SG4 run on PdSn in #194, constrained to the AuSn lattice (remark: without LO-TO splitting) finished: highest-frequency Γ mode without LO–TO splitting = 192 cm^-1
DFT-HSE06 run on Al3GeO8Sc in #8 (remark: doubtful: it includes the strain energy of another functional's geometry) finished: formation energy referenced to the C2/m phases of Al4GeO8 and Sc4GeO8 = 7.181 meV per atom
DFT (LDA) run on CSi in #136, -3% axial strain in the [100] direction finished: computed min. direct gap = 2.414 eV [experiment: unstrained CSi (3C, F-43m): smallest direct gap 6.0 eV (298 K)]
DFT-r2SCAN run on Ga5InN5Sb in #156 finished: E_f = -0.3 eV atom⁻¹